First-principles data

Task: estimate the rev-vdW-DF2 result for an ordered monolayer of the phosphonic acid C12H24F3O3P (R-PO(OH)2 → RPO3H* + ½ H2, R = 12,12,12-trifluorododecyl) on bare Cu(111) (3.64 molecules per nm², 1 per cell) (remark: this kind of calculation missed its lab check; such tilts were far too large).
Answer: tilt of the tails from the surface normal 52 degrees

Q: What does rev-vdW-DF2 give for an ordered monolayer of the amine C12H27N (R-NH2 → RNH2*, R = dodecyl) on unmodified tungsten (110) (3.54 molecules/nm², 1 per cell) (remark: this kind of calculation missed its lab check; such tilts were far too large)?
A: The tilt of the tails from the surface normal is 53 degrees.

Task: estimate the rev-vdW-DF2 result for an ordered monolayer of the phosphonic acid C8H19O3P (R-PO(OH)2 → RPO3H* + ½ H2, R = octyl) on unmodified gold (111) (3.43 molecules/nm², 1 per cell) (remark: this kind of calculation missed its lab check; such tilts were far too large; without the herringbone reconstruction).
Answer: tilt of the tails from the surface normal 54 degrees

Task: estimate the rev-vdW-DF2 result for an ordered monolayer of the phosphonic acid C10H6F17O3P (R-PO(OH)2 → RPO3* + H2, R = 1H,1H,2H,2H-perfluorodecyl) on pristine (100) face of TiN (2.8 molecules/nm², 1 per cell) (remark: this kind of calculation missed its lab check; such tilts were far too large).
Answer: tilt of the tails from the surface normal 46 degrees

Q: What does rev-vdW-DF2 give for an ordered monolayer of the alkyne C20H38 (R-C≡CH → RCC* + ½ H2, R = octadecyl) on unmodified molybdenum (110) (4.77 molecules/nm², 1 per cell) (remark: this kind of calculation missed its lab check; such tilts were far too large)?
A: The tilt of the tails from the surface normal is 33 degrees.

Q: What does rev-vdW-DF2 give for an ordered monolayer of the alcohol C10H5F17O (R-OH → RO* + H*, R = 1H,1H,2H,2H-perfluorodecyl, H* on a surface anion) on pristine (111) face of Cu<sub>2</sub>O (1.61 molecules/nm², 1 per cell) (remark: this kind of calculation missed its lab check; such tilts were far too large; a non-stoichiometric surface may be more stable; protons moved, so the layer isn't quite the equation's product; includes a rearrangement of the surface; the reference surface relaxed to a lower form)?
A: The tilt of the tails from the surface normal is 71 degrees.

Task: estimate the rev-vdW-DF2 result for an ordered monolayer of the thiol C18H38S (R-SH → RS* + ½ H2, R = octadecyl) on unmodified silver (111) (4.63 molecules/nm², 1 per cell) (remark: this kind of calculation missed its lab check; without the metal adatoms that real thiolates bind; such tilts were far too large).
Answer: tilt of the tails from the surface normal 38 degrees

Q: What does rev-vdW-DF2 give for an ordered monolayer of the phosphonic acid C12H24F3O3P (R-PO(OH)2 → RPO3H* + H*, R = 12,12,12-trifluorododecyl, H* on a surface anion) on bare m-WO<sub>3</sub>(001) surface (1.84 molecules/nm², 1 per cell) (remark: this kind of calculation missed its lab check; such tilts were far too large; protons moved, so the layer isn't quite the equation's product)?
A: The tilt of the tails from the surface normal is 69 degrees.

Task: estimate the rev-vdW-DF2 result for an ordered monolayer of the phosphonic acid C4H11O3P (R-PO(OH)2 → RPO3* + H2, R = butyl) on unmodified ruthenium (0001) (3.17 molecules/nm², 1 per cell) (remark: this kind of calculation missed its lab check; such tilts were far too large).
Answer: tilt of the tails from the surface normal 77 degrees

Q: What does rev-vdW-DF2 give for an ordered monolayer of the carboxylic acid C5H10O2 (R-COOH → RCOO* + H*, R = butyl, H* on a surface anion) on clean (0001) facet of α-phase Al<sub>2</sub>O<sub>3</sub> (5.11 molecules/nm², 1 per cell) (remark: this kind of calculation missed its lab check; such tilts were far too large)?
A: The tilt of the tails from the surface normal is 31 degrees.

Task: estimate the rev-vdW-DF2 result for an ordered monolayer of the alcohol C18H38O (R-OH → RO* + H*, R = octadecyl, H* on a surface anion) on bare monoclinic HfO2(001) (3.79 molecules per nm², 1 per cell) (remark: this kind of calculation missed its lab check; such tilts were far too large).
Answer: tilt of the tails from the surface normal 49 degrees

Q: What does rev-vdW-DF2 give for an ordered monolayer of the alcohol C4H10O (R-OH → RO* + ½ H2, R = butyl) on unmodified cobalt (0001) (4.76 molecules/nm², 1 per cell) (remark: this kind of calculation missed its lab check; such tilts were far too large)?
A: The tilt of the tails from the surface normal is 43 degrees.